{"compound": "RbMnP", "space_group": "P4/nmm", "system": "(1 0 1) facet, slab thickness = 14.5 Å", "method": "r²SCAN", "remark": "doubtful", "total magnetic moment per atom [Bohr magnetons per atom]": 0.8}
{"compound": "CoPt₂Cu", "space_group": "R3m", "system": "(112̄0) facet, slab thickness = 5.3 Å", "method": "r²SCAN", "total magnetic moment per atom [Bohr magnetons per atom]": 0.7}
{"compound": "Rb4IrO4", "space_group": "I4/m", "system": "(100) surface, 8.2 Å film", "method": "r²SCAN", "remark": "not the ground state", "total magnetic moment per atom [Bohr magnetons per atom]": 0.3}
{"compound": "brucite-type H₂CoO₂", "system": "isolated sheet, 3-layer", "method": "rMGGAC", "total magnetic moment per atom [Bohr magnetons per atom]": 0.6}
{"compound": "MnSb₂O₆", "space_group": "P3̄1m", "system": "(112̄0) facet, slab thickness = 10.4 Å", "method": "r2SCAN+rVV10", "total magnetic moment per atom [Bohr magnetons per atom]": 0.6}
{"compound": "FeCo₅Ni₂", "space_group": "I4/mmm", "system": "(1 0 0) facet, slab thickness = 5.2 Å", "method": "HSE", "total magnetic moment per atom [Bohr magnetons per atom]": 1.9}
{"compound": "KGdTe₄", "space_group": "P4/nbm", "system": "(1 0 0) facet, slab thickness = 10.1 Å", "method": "HSE", "total magnetic moment per atom [Bohr magnetons per atom]": 1.2}
{"compound": "Ru₂Co₃", "system": "film with its surfaces parallel to the (100) planes, ~11 Å thick ({211} of the parent cubic lattice), outermost Ru replaced by Ag", "method": "HISS", "total magnetic moment per atom [Bohr magnetons per atom]": 1.6}
{"compound": "MnVB6", "space_group": "Cm", "method": "HSE", "total magnetic moment per atom [Bohr magnetons per atom]": 0.2}
{"compound": "BaFeRhP2", "space_group": "I-4m2", "system": "(100) surface, 7.7 Å film", "method": "HSE", "total magnetic moment per atom [Bohr magnetons per atom]": 0.4}
{"compound": "Ca₂MgCoS₄", "space_group": "Pmm2", "method": "HSE", "total magnetic moment per atom [Bohr magnetons per atom]": 0.4}
{"compound": "NiV2O6", "space_group": "Amm2", "method": "PBEsol+U", "total magnetic moment per atom [Bohr magnetons per atom]": 0.2}
{"compound": "MoCoSi", "space_group": "F4̄3m", "system": "(1 1 0) facet, slab thickness = 5.8 Å", "method": "DFT-LDA", "total magnetic moment per atom [Bohr magnetons per atom]": 0.0}
{"compound": "RuCo₄Ni₂", "space_group": "I4mm", "system": "(1 0 0) facet, slab thickness = 6.3 Å", "method": "rVV10", "remark": "doubtful: the cells may differ in a second way, such as a distortion that only some of them made, so their differences needn't come from the stated change", "total magnetic moment per atom [Bohr magnetons per atom]": 1.2}
{"compound": "RbErO2", "space_group": "R-3m", "method": "r2SCAN+SOC", "total magnetic moment per atom [Bohr magnetons per atom]": 0.7}
{"compound": "Ba₂UCuO₆", "space_group": "I4/m", "system": "(1 0 0) facet, slab thickness = 11.4 Å", "method": "HISS", "total magnetic moment per atom [Bohr magnetons per atom]": 0.1}